compound	symmetry	theory	result
Br6 Sn2 Zn1	C2/c, no. 15	r2SCAN+rVV10	volume 32.8 Å³/atom
O4 Os1 Ra2	I4/mmm, no. 139	r²SCAN	sizes of spin moments (with spin-orbit coupling, Os) 0.78 μB
Au1 Ga4 Ni5	P4/mmm, no. 123	r²SCAN	bulk modulus 178 GPa
Ag1 C3 Zr4	P63/mmc, no. 194	r²SCAN	mean interband ε2 from 800 to 2500 nm 34
Co7 Hf4 Si6	Im-3m, no. 229	r²SCAN	states at the Fermi level per eV per atom of its element (Hf 5d) 0.33; states at the Fermi level per eV per atom of its element (Co 3d) 0.55; states at the Fermi level per eV per atom of its element (Si 3p) 0.086
Mg2CdBr6	P-31m	HSE	calculated band gap 4.66 eV
Fe2PaVO8	I-4m2	r2SCAN+U shifted to the HSE06 gap	refractive index at long wavelengths 2.54; electronic permittivity 6.45; refractive index at 589 nm 2.86; birefringence at long wavelengths 0.127; birefringence at 589 nm 0.189; onset of direct absorption at 1 per μm 2.17 eV
Bi2 Ce1 Mn1 O6	R3, no. 146	r2SCAN+U	hole mass (in the ab plane) 4.7 m_e; hole mass (along c) 2.2 m_e
Br5 Mn1 Rb3	I4/mcm, no. 140	r2SCAN+U+rVV10	energy of formation -1.76 eV/atom
As4 Nb5	I4/m, no. 87	r²SCAN	elastic constant (C16) 8.2 GPa
Cr2 Na2 Se6 U1	C2/m, no. 12	r2SCAN shifted to the HSE06 gap	calculated onset above band gap 0.24 eV; onset of direct absorption at 10 per μm 2.69 eV; direct absorption at 589 nm 2.8 per μm; efficiency of an ideal solar cell 0.5 μm thick by direct absorption 22.4 %
Co1 Ir1 Ni2	Pmm2, no. 25	r²SCAN	interband ε2 (3 eV) 16; interband ε2 (5 eV) 5.4